First-principles data

According to r2SCAN, YMg4Rh (space group Pmma, orthorhombic) has a states at the Fermi level of 0.59 per eV per atom.